Ca2TaN3 [C2/c] by DFT-HSE06 -> mean distance from Ta to its 5 nearest neighbours 2.062 Å
Ca4TaSbN6 [C2] by DFT-HSE06 -> mean distance from Ta to its 5 nearest neighbours 2.074 Å, mean distance from Sb to its 5 nearest neighbours 2.123 Å